First-principles data

| compound | method | remark | adsorption energy from the free atom (negative if bound) [eV] |
|---|---|---|---|
| isolated Rh_ad on pseudomorphic Rh_2ML/Cu(111) | RPBE | the same calculation in r2SCAN+rVV10 missed its lab check on metal adatoms; the adatom is partly embedded, or the surface buckles under it; the added element's arrangement is assumed | -3.688 |